Calculated properties

* a-InGaZnO4 with OH (reconstructed) + 0.9 HCl nm⁻², recoil ejection of Cl from the surface, T = 0 K, cell area A = 1.16 nm², E_recoil = 4.817 eV, outward and ⊥ surface, outermost Cl bound to 1 surface In, single trajectory: r2SCAN molecular dynamics (remark: a learned potential made the glass) greatest force pulling the Cl back 1.71 eV/Å, rise of the Cl at the greatest force 0.73 Å, angle of its flight from the normal (as the Cl comes clear) 16 degrees, kinetic energy of its lateral motion (as the Cl comes clear) 0.13 eV, kinetic energy of the slab (as the Cl comes clear) 0.16 eV, largest displacement in the slab (as the Cl comes clear) 0.96 Å